DFT results

According to DD-r2SCANH with spin-orbit coupling, KSb2F11 in P-1 has an excess of the least direct gap over the band gap by DD-r2SCANH of 0.08 eV.
According to r2SCAN+rVV10, PdSiBr₇ in P1̄, No. 2 has a density of 4.12 g/cm³, an energy above competing phases of 47 meV/atom and a cohesive energy of 2.78 eV/atom.
According to DFT (r2SCAN), LaMn₂TaO₆ in P4₂/n, No. 86 has a density of 7.08 g/cm³, an energy above competing phases of 13 meV/atom and a cohesive energy of 6.40 eV/atom.
According to hybrid DFT (HSE06), ZnPtF₆ in R3̄, No. 148 has a net moment of 0.00 μB/atom.
According to derived from G0W0 with the Wannier-Mott model (from r2SCAN), rock-salt LuN has a calculated mismatch between the optical gap and 2.1 eV of 1.32 eV.
According to r2SCAN+U, K₃MoAsF₅ in C2/m, No. 12 has a largest atomic moment of 1.57 μB, a magnetisation of 0.00 T and a lead of parallel spins over the best other order of -60 meV per magnetic atom.
At the DFT (PBEsol) level, MnNi₃Be₄ in I4/mmm, No. 139 shows an energy of formation of -0.36 eV/atom.
According to DFT (r2SCAN), LiCuSnF6 in R3 has a density of 4.47 g/cm³ and a cohesive energy of 4.00 eV/atom.
At the r2SCAN+rVV10 level, CsYb2I4Cl in I4/mcm shows a volume of 35.9 Å³/atom.
According to DFT (r2SCAN), ThPdPb in P6₃mc, No. 186 has an energy of formation of -0.74 eV/atom.
At the DFT (r2SCAN) level, FeOsTe4 in P2/m shows a shear modulus of 80.8 GPa and a Young's modulus of 195 GPa.
According to DFT (r2SCAN), FeNiGe in P6̄2m, No. 189 has a density of 8.20 g/cm³, an energy above competing phases of 87 meV/atom, a cohesive energy of 4.50 eV/atom and a states at Fermi level of 0.41 per eV per atom.
According to r2SCAN+rVV10, KCa2Mg2As3 in R-3m has a density of 3.13 g/cm³ and a cohesive energy of 3.29 eV/atom.
At the r2SCAN+rVV10 level, NaAg₂SbS₃ in Cc, No. 9 shows an energy of formation of -0.47 eV/atom.
According to r2SCAN+rVV10, Mn₆As₂Se₃ in R3m, No. 160 has a largest atomic moment of 4.37 μB, a magnetisation of 0.00 T and a lead of parallel spins over the best other order of -226 meV per magnetic atom.
At the r2SCAN, by a search for non-collinear orders level, NaMnInS₃ in P6₃mc, No. 186 shows a net moment with spins free to turn of 0.00 μB per formula unit.